Dy<sub>2</sub>CuGa (P4/mmm, No. 123), uniaxial strain ∥ [001]: -1.5% / HSE (remark: not the ground state) / D(E) averaged from about 0.2 eV below to about 0.2 eV above E<sub>F</sub>: 0.550 states/eV per atom / spin polarization around the Fermi energy: 16.16 % / maximum local spin moment: 5.099 Bohr magnetons / E<sub>strained</sub> − E<sub>unstrained</sub>: 1.038 meV per atom / tension-positive uniaxial stress: -1.165 GPa
Y<sub>3</sub>AlO<sub>6</sub> (R3, No. 146), external pressure of 9 GPa / GGA-PBEsol / ΔV/V<sub>0</sub>: -5.540 %